compound & space group & functional & result \\
\hline
C15H11MnN12 & P-1 & r2SCAN+rVV10 & average atomic basin volume of manganese from Bader analysis 8.8 Å3; average atomic basin volume of carbon from Bader analysis 10.1 Å3; average atomic basin volume of nitrogen from Bader analysis 14.5 Å3; average atomic basin volume of hydrogen from Bader analysis 6.2 Å3 \\
MgCuIn$_{3}$ & P2$_{1}$/c, No. 14 & r²SCAN & average atomic basin volume of magnesium from Bader analysis 6.7 Å3; average atomic basin volume of copper from Bader analysis 19.6 Å3; average atomic basin volume of indium from Bader analysis 26.2 Å3 \\
thio-LISICON Li$_{4}$GeS$_{4}$ & - & r²SCAN & average atomic basin volume of lithium from Bader analysis 3.7 Å3; average atomic basin volume of germanium from Bader analysis 12.8 Å3; average atomic basin volume of sulfur from Bader analysis 35.1 Å3 \\
C5H9N2NaO6 & P-1 & r2SCAN+rVV10 & average atomic basin volume of sodium from Bader analysis 8.4 Å3; average atomic basin volume of carbon from Bader analysis 9.0 Å3; average atomic basin volume of oxygen from Bader analysis 18.3 Å3; average atomic basin volume of nitrogen from Bader analysis 10.8 Å3; average atomic basin volume of hydrogen from Bader analysis 3.1 Å3 \\
Zn2In3Ga4 & P-1 & r²SCAN & average atomic basin volume of zinc from Bader analysis 17.4 Å3; average atomic basin volume of indium from Bader analysis 26.1 Å3; average atomic basin volume of gallium from Bader analysis 20.0 Å3 \\
Cr$_{2}$PaTiO$_{8}$ & I$\bar{4}$m2, No. 119 & r2SCAN+U & average atomic basin volume of chromium from Bader analysis 9.5 Å3; average atomic basin volume of protactinium from Bader analysis 14.6 Å3; average atomic basin volume of titanium from Bader analysis 7.1 Å3; average atomic basin volume of oxygen from Bader analysis 12.9 Å3 \\
SrGa$_{4}$O$_{7}$ & C2/c, No. 15 & r²SCAN & average atomic basin volume of strontium from Bader analysis 17.9 Å3; average atomic basin volume of gallium from Bader analysis 8.9 Å3; average atomic basin volume of oxygen from Bader analysis 16.7 Å3 \\
NaPbIn$_{2}$I$_{6}$ & R3, No. 146 & r2SCAN+rVV10 & average atomic basin volume of sodium from Bader analysis 10.5 Å3; average atomic basin volume of lead from Bader analysis 27.4 Å3; average atomic basin volume of indium from Bader analysis 25.7 Å3; average atomic basin volume of iodine from Bader analysis 51.7 Å3 \\
BiBr$_{11}$ & P$\bar{1}$, No. 2 & r2SCAN+rVV10 & average atomic basin volume of bismuth from Bader analysis 23.9 Å3; average atomic basin volume of bromine from Bader analysis 35.8 Å3 \\
ordered SrAg$_{3}$Ga$_{0.5}$Al$_{0.5}$ & C2/m, No. 12 & r²SCAN & average atomic basin volume of strontium from Bader analysis 21.6 Å3; average atomic basin volume of silver from Bader analysis 26.6 Å3; average atomic basin volume of gallium from Bader analysis 20.9 Å3; average atomic basin volume of aluminum from Bader analysis 14.0 Å3 \\
Hf$_{4}$C$_{2}$AsTe & P$\bar{6}$m2, No. 187 & r²SCAN & average atomic basin volume of hafnium from Bader analysis 12.9 Å3; average atomic basin volume of carbon from Bader analysis 15.2 Å3; average atomic basin volume of arsenic from Bader analysis 23.4 Å3; average atomic basin volume of tellurium from Bader analysis 27.6 Å3 \\
AgScS$_{2}$ & P$\bar{3}$m1, No. 164 & r²SCAN & average atomic basin volume of silver from Bader analysis 18.3 Å3; average atomic basin volume of scandium from Bader analysis 10.0 Å3; average atomic basin volume of sulfur from Bader analysis 24.4 Å3 \\
Ti$_{3}$NbAl$_{2}$ & P$\bar{3}$m1, No. 164 & r²SCAN & average atomic basin volume of titanium from Bader analysis 12.6 Å3; average atomic basin volume of niobium from Bader analysis 20.9 Å3; average atomic basin volume of aluminum from Bader analysis 20.3 Å3 \\
K2LiBS3 & C2 & r²SCAN & average atomic basin volume of potassium from Bader analysis 22.7 Å3; average atomic basin volume of lithium from Bader analysis 3.5 Å3; average atomic basin volume of boron from Bader analysis 4.9 Å3; average atomic basin volume of sulfur from Bader analysis 37.6 Å3 \\
Y$_{3}$CuZn & Cmcm, No. 63 & r²SCAN & average atomic basin volume of yttrium from Bader analysis 21.0 Å3; average atomic basin volume of copper from Bader analysis 27.5 Å3; average atomic basin volume of zinc from Bader analysis 28.8 Å3 \\
Y$_{2}$CoIr & Fm$\bar{3}$m, No. 225 & r²SCAN & average atomic basin volume of yttrium from Bader analysis 14.6 Å3; average atomic basin volume of cobalt from Bader analysis 19.9 Å3; average atomic basin volume of iridium from Bader analysis 29.9 Å3 \\
Pt$_{2}$AgAu & R$\bar{3}$m, No. 166 & r²SCAN & average atomic basin volume of platinum from Bader analysis 17.0 Å3; average atomic basin volume of silver from Bader analysis 14.7 Å3; average atomic basin volume of gold from Bader analysis 16.1 Å3 \\
Ba$_{3}$V$_{2}$S$_{8}$ & R$\bar{3}$m, No. 166 & r2SCAN+rVV10 & average atomic basin volume of barium from Bader analysis 26.6 Å3; average atomic basin volume of vanadium from Bader analysis 9.5 Å3; average atomic basin volume of sulfur from Bader analysis 29.6 Å3 \\
Cu2AgZn2Ga2 & C2/m & r²SCAN & average atomic basin volume of copper from Bader analysis 13.0 Å3; average atomic basin volume of silver from Bader analysis 18.1 Å3; average atomic basin volume of zinc from Bader analysis 13.0 Å3; average atomic basin volume of gallium from Bader analysis 15.3 Å3 \\
MnFe5(PO4)6 & P1 & r2SCAN+U & average atomic basin volume of manganese from Bader analysis 7.8 Å3; average atomic basin volume of iron from Bader analysis 8.0 Å3; average atomic basin volume of phosphorus from Bader analysis 2.8 Å3; average atomic basin volume of oxygen from Bader analysis 14.9 Å3 \\
NaTl$_{2}$GaI$_{4}$ & P2/m, No. 10 & r2SCAN+rVV10 & average atomic basin volume of sodium from Bader analysis 10.5 Å3; average atomic basin volume of thallium from Bader analysis 33.4 Å3; average atomic basin volume of gallium from Bader analysis 24.6 Å3; average atomic basin volume of iodine from Bader analysis 50.0 Å3 \\
TiFe14Ga & Cmmm & r²SCAN & average atomic basin volume of titanium from Bader analysis 9.5 Å3; average atomic basin volume of iron from Bader analysis 12.1 Å3; average atomic basin volume of gallium from Bader analysis 13.6 Å3 \\
SrCuGa$_{4}$ & Cmcm, No. 63 & r²SCAN & average atomic basin volume of strontium from Bader analysis 17.8 Å3; average atomic basin volume of copper from Bader analysis 15.8 Å3; average atomic basin volume of gallium from Bader analysis 20.2 Å3 \\
Sb$_{4}$S$_{3}$ & R$\bar{3}$m, No. 166 & r2SCAN+rVV10 & average atomic basin volume of antimony from Bader analysis 26.0 Å3; average atomic basin volume of sulfur from Bader analysis 27.0 Å3 \\
Ni$_{2}$CoSb & P4/mmm, No. 123 & r²SCAN & average atomic basin volume of nickel from Bader analysis 11.5 Å3; average atomic basin volume of cobalt from Bader analysis 11.3 Å3; average atomic basin volume of antimony from Bader analysis 16.5 Å3 \\
Sc2Ti2Sn2O & I4/mmm & r²SCAN & average atomic basin volume of scandium from Bader analysis 12.4 Å3; average atomic basin volume of titanium from Bader analysis 12.0 Å3; average atomic basin volume of tin from Bader analysis 35.4 Å3; average atomic basin volume of oxygen from Bader analysis 10.8 Å3 \\
FrFe$_{2}$Se$_{3}$ & Cmcm, No. 63 & r2SCAN+rVV10 & average atomic basin volume of francium from Bader analysis 41.0 Å3; average atomic basin volume of iron from Bader analysis 12.8 Å3; average atomic basin volume of selenium from Bader analysis 34.4 Å3 \\
K2Mn3(AsO4)3 & C2/c & r2SCAN+U & average atomic basin volume of potassium from Bader analysis 17.5 Å3; average atomic basin volume of manganese from Bader analysis 9.7 Å3; average atomic basin volume of arsenic from Bader analysis 7.6 Å3; average atomic basin volume of oxygen from Bader analysis 14.4 Å3 \\
InGa2 & Imma & r²SCAN & average atomic basin volume of indium from Bader analysis 24.0 Å3; average atomic basin volume of gallium from Bader analysis 19.7 Å3 \\
TmMo$_{2}$O$_{7}$F & P2/c, No. 13 & r²SCAN & average atomic basin volume of thulium from Bader analysis 11.9 Å3; average atomic basin volume of molybdenum from Bader analysis 9.4 Å3; average atomic basin volume of oxygen from Bader analysis 14.9 Å3; average atomic basin volume of fluorine from Bader analysis 16.7 Å3 \\
InBiTl$_{2}$I$_{6}$ & R3 & r2SCAN+rVV10 & average atomic basin volume of thallium from Bader analysis 35.5 Å3; average atomic basin volume of bismuth from Bader analysis 24.8 Å3; average atomic basin volume of indium from Bader analysis 28.8 Å3; average atomic basin volume of iodine from Bader analysis 52.0 Å3 \\
Zr$_{3}$Ir$_{5}$ & Cmmm, No. 65 & r²SCAN & average atomic basin volume of zirconium from Bader analysis 11.7 Å3; average atomic basin volume of iridium from Bader analysis 19.6 Å3 \\